1. otherwise clean InN(10-10) surface, reaction CH3* + H* → CH4(g) (recombinative desorption) at two top atoms that face each other across a trough (In-CH3 and N-H), 1.61 nm² surface cell: HSE06-D3(BJ)//r2SCAN+rVV10 (remark: r2SCAN+rVV10 missed its lab check on barriers) activation barrier 1.73 eV, reverse barrier (from the adsorbed products) 0.71 eV